## IrTeS2 (space group C2/m, No. 12)
SCAN+rVV10 results
density of states within about 0.4 eV of the Fermi level: 0.260 states/eV per atom

## CuZnScSe3 (space group Cm, No. 8), keeping the CuZnGaSe3 lattice
LDA results
theoretical smallest direct gap: 1.225 eV